Computed values

With DFT (PBE), we obtain for the (110) surface of zinc-blende CuCl [F-43m] (7.7 Å film) (remark: doubtful: the cells may differ in a second way, such as a distortion that only some of them made, so their differences needn't come from the stated change) an EA of 3.49 eV.

As measured, TiO2 (phase not stated) has an electron affinity of 4.2 eV (approximate, solar cell photoanode). With DFT (PBEsol), we obtain for the (100) surface of columbite TiO<sub>2</sub> (9.1 Å film) an EA of 5.36 eV.